| formula | space group | method | remark | E_f [eV atom⁻¹] |
|---|---|---|---|---|
| lithium gallium telluride | #160 | MACE-MPA-0 (machine-learned potential) | - | -0.6 |
| Bi₂LaCaO₆ | #225 | r2SCAN | doubtful: it includes the strain energy of another functional's geometry | -1.8 |
| NaHg3 | Pm-3m | PET-OMAD-S (machine-learned potential) | - | -0.2 |
| SbGa₂As₃ | #156 | rSCAN | - | -0.1 |
| Fe3CoB4 | Pc | PBEsol | - | -0.4 |
| Al₂CoTa | #69 | PET-OMat-S (machine-learned potential) | - | -0.1 |
| Al₂IrNiRu | #107 | MACE-MPA-0 (machine-learned potential) | doubtful: it relaxed to a cell whose proportions differ from the given one's by over 8% | -0.3 |
| VWGeSi₃ | #99 | SCAN | doubtful: it includes the strain energy of another functional's geometry | -0.2 |